crystal; space group; case; theory; result
GeN; Pbca; -; r2SCAN meta-GGA; E_f -0.05 eV/atom
LiNbFeGa; F-43m; -; DFT (PBEsol); E_f -0.20 eV/atom
BiUO4(11-20) surface; R-3m; -; r2SCAN meta-GGA; surface energy γ 0.78 J/m2
LaMoO3; Pnma; bands: r2scan, kelvin: 600; r2SCAN+DMFT on the frontier bands at 600 K; instantaneous local moment √⟨m_z²⟩ from DMFT for the frontier bands 2.93 Bohr magnetons
MgZn7Co16S32; P-43m; -; r2SCAN meta-GGA; total magnetic moment per atom 0.00 μB per atom
NaBiO2; Fdd2; -; r2SCAN+rVV10; "density 7.31 g/cm³; energy of cohesion 3.82 eV/atom"
Ir2SiO6; P21; -; r2SCAN meta-GGA; E_f -1.56 eV/atom
FeRuO4; P21212; -; r2SCAN meta-GGA; "density 5.97 g/cm³; decomposition energy (negative if stable) -12 meV/atom; energy of cohesion 5.06 eV/atom"